Calculated properties

| Crystal | Space group | Method | Result |
|---|---|---|---|
| CaAu$_2$Ge$_2$ (calcium gold germanide) | I4/mmm | r2SCAN | field gradient Vzz (Au) -3.64 ×10²¹ V/m²; field gradient's asymmetry (Au) 0.00 |
| Ca$_2$Pt$_6$GaB (calcium platinum gallium boride) | R$\bar{3}$m | r2SCAN | field gradient Vzz (Pt) -24.5 ×10²¹ V/m²; field gradient's asymmetry (Pt) 0.04 |
| intermetallic Ni$_5$Rh$_2$Pt$_2$ | C2/m | r2SCAN | field gradient Vzz (Pt) -1.89 ×10²¹ V/m²; field gradient's asymmetry (Pt) 0.88 |
| intermetallic Ca$_2$PdAu | P2$_1$/m | r2SCAN | field gradient Vzz (Au) 16.0 ×10²¹ V/m²; field gradient's asymmetry (Au) 0.55 |
| Hf2RhPt | Cmcm | r2SCAN | field gradient Vzz (Pt) 17.5 ×10²¹ V/m²; field gradient's asymmetry (Pt) 0.28 |
| intermetallic Ag$_5$AuSn$_2$ | Pbam | r2SCAN | field gradient Vzz (Au) -2.90 ×10²¹ V/m²; field gradient's asymmetry (Au) 0.98; quadrupole coupling size (Au) 38.3 MHz; highest NQR line (Au) 22.0 MHz |
| AuAs (gold arsenide) | P4$_2$/mmc | r2SCAN | field gradient Vzz (Au) 40.3 ×10²¹ V/m²; field gradient's asymmetry (Au) 0.60; quadrupole coupling size (Au) 533 MHz; highest NQR line (Au) 282 MHz |
| intermetallic CaAu$_2$ | P6$_3$/mmc | r2SCAN | field gradient Vzz (Au) 18.9 ×10²¹ V/m²; field gradient's asymmetry (Au) 0.00; quadrupole coupling size (Au) 250 MHz; highest NQR line (Au) 125 MHz |
| intermetallic La$_5$Co | C2/m | r2SCAN | field gradient Vzz (Co) -7.20 ×10²¹ V/m²; field gradient's asymmetry (Co) 0.12; quadrupole coupling size (Co) 73.1 MHz; highest NQR line (Co) 15.6 MHz |
| LaRh3PtB | P6/mmm | r2SCAN | field gradient Vzz (Pt) -13.3 ×10²¹ V/m²; field gradient's asymmetry (Pt) 0.00 |
| Ir(SO4)2 | C2/m | r2SCAN+rVV10 | field gradient Vzz (Ir) -29.4 ×10²¹ V/m²; field gradient's asymmetry (Ir) 0.73; quadrupole coupling size (Ir) 580 MHz; highest NQR line (Ir) 315 MHz |
| RbHg$_2$InF$_8$ (rubidium mercury indium fluoride) | P$\bar{1}$ | r2SCAN | field gradient Vzz (Hg) -33.1 ×10²¹ V/m²; field gradient's asymmetry (Hg) 0.88 |
| intermetallic NbRh$_2$Au | P4/mmm | r2SCAN | field gradient Vzz (Au) -6.59 ×10²¹ V/m²; field gradient's asymmetry (Au) 0.00; quadrupole coupling size (Au) 87.1 MHz; highest NQR line (Au) 43.5 MHz |
| Sr$_2$AuZnN (strontium gold zinc nitride) | P2$_1$/m | r2SCAN | field gradient Vzz (Au) 23.8 ×10²¹ V/m²; field gradient's asymmetry (Au) 0.84; quadrupole coupling size (Au) 315 MHz; highest NQR line (Au) 175 MHz |
| intermetallic Hf$_3$Pd$_2$PtGa$_3$ | P$\bar{6}$ | r2SCAN | field gradient Vzz (Pt) 3.46 ×10²¹ V/m²; field gradient's asymmetry (Pt) 0.00 |
| Fe2ICl6 | C2/c | r2SCAN+U+rVV10 | field gradient Vzz (Fe) 9.25 ×10²¹ V/m² |
| Zr$_3$AuS (zirconium gold sulfide) | Cmcm | r2SCAN | field gradient Vzz (Au) -23.6 ×10²¹ V/m²; field gradient's asymmetry (Au) 0.76; quadrupole coupling size (Au) 312 MHz; highest NQR line (Au) 170 MHz |
| Mn$_3$VSe$_4$ (manganese vanadium selenide) | Cmm2 | r2SCAN+rVV10 | field gradient Vzz (V) 2.64 ×10²¹ V/m²; field gradient's asymmetry (V) 0.94; quadrupole coupling size (V) 3.32 MHz; highest NQR line (V) 0.643 MHz |
| Ta2RhPt | Cmmm | r2SCAN | field gradient Vzz (Ta) 1.70 ×10²¹ V/m²; field gradient's asymmetry (Ta) 0.21; quadrupole coupling size (Ta) 131 MHz; highest NQR line (Ta) 27.9 MHz; field gradient's asymmetry (Rh) 0.33 |
| intermetallic YPt$_2$Cu$_3$ | Imm2 | r2SCAN | field gradient Vzz (Pt) -33.3 ×10²¹ V/m²; field gradient's asymmetry (Pt) 0.14 |
| intermetallic NiIr$_2$Zn | C2/m | r2SCAN | field gradient Vzz (Ir) 6.01 ×10²¹ V/m²; field gradient's asymmetry (Ir) 0.02 |
| Rb$_3$NaIrO$_4$ (rubidium sodium iridium oxide) | C2/c | r2SCAN | field gradient Vzz (Ir) 54.4 ×10²¹ V/m²; field gradient's asymmetry (Ir) 0.03 |
| AuBiCSc$_4$ | Cmcm | r2SCAN | field gradient Vzz (Au) 36.4 ×10²¹ V/m²; field gradient's asymmetry (Au) 0.39; quadrupole coupling size (Au) 482 MHz; highest NQR line (Au) 247 MHz |
| Ba3Sr2InAl5 | P-6m2 | r2SCAN | field gradient Vzz (In) -5.20 ×10²¹ V/m²; field gradient's asymmetry (In) 0.00 |
| La$_3$Pt$_2$Ag$_2$Ge$_4$ (lanthanum platinum silver germanide) | Immm | r2SCAN | field gradient Vzz (Pt) 32.7 ×10²¹ V/m²; field gradient's asymmetry (Pt) 0.14 |
| Rb$_2$K$_2$HgSb$_2$ (rubidium potassium mercury antimonide) | R$\bar{3}$m | r2SCAN+rVV10 | field gradient Vzz (Hg) -65.9 ×10²¹ V/m²; field gradient's asymmetry (Hg) 0.00; quadrupole coupling size (Hg) 617 MHz; highest NQR line (Hg) 308 MHz |
| intermetallic ScPdAgAu | I$\bar{4}$m2 | r2SCAN | field gradient Vzz (Au) 2.86 ×10²¹ V/m²; field gradient's asymmetry (Au) 0.00 |
| YMg2ZrAu4 | P4/mmm | r2SCAN | field gradient Vzz (Au) 4.83 ×10²¹ V/m²; field gradient's asymmetry (Au) 0.82; quadrupole coupling size (Au) 63.9 MHz; highest NQR line (Au) 35.3 MHz |
| AgAuIn$_2$S$_4$ (silver gold indium sulfide) | I$\bar{4}$2m | r2SCAN+rVV10 | field gradient Vzz (Au) -7.44 ×10²¹ V/m²; field gradient's asymmetry (Au) 0.00; quadrupole coupling size (Au) 98.4 MHz; highest NQR line (Au) 49.2 MHz |
| NaSrPt6B2 | P6/mmm | r2SCAN | field gradient Vzz (Pt) 12.8 ×10²¹ V/m²; field gradient's asymmetry (Pt) 0.76; field gradient Vzz (B) -0.14 ×10²¹ V/m² |
| ScPtAu2 | I4/mmm | r2SCAN | field gradient Vzz (Au) -5.19 ×10²¹ V/m²; field gradient's asymmetry (Au) 0.00; quadrupole coupling size (Au) 68.6 MHz; highest NQR line (Au) 34.3 MHz |
| intermetallic Pd$_4$PtAg$_3$ | C2/m | r2SCAN | field gradient Vzz (Pt) -3.25 ×10²¹ V/m²; field gradient's asymmetry (Pt) 0.97 |